formula & space group & functional & volume [Å³/atom] \\
\hline
orthorhombic Mg$_2$Rh$_3$Si & Cmmm, orthorhombic & r²SCAN & 13.8 \\